Computed values

According to MACE-MPA-0 (machine-learned potential), PtCo3Si4 in R3 has a volume of 11.7 Å³/atom.
At the PBEsol level, Ti3TaAl8 in Imm2 (under biaxial strain of -2% in the (010) plane) shows a DOS within ~0.4 eV of E_F of 0.463 states/eV per atom, an E_strained − E_unstrained of 10.16 meV atom⁻¹ and a mean in-plane stress σ_∥ (positive = tensile) of -5.186 GPa.
According to PBEsol, Sn2CO6 in C222 (remark: doubtful) has a hole conductivity effective mass (directional harmonic mean) of 5.091 m0.
At the PBEsol level, BaGdSi4 in Immm shows a longest Gd–X distance (X = first-shell neighbor) of 3.101 Å.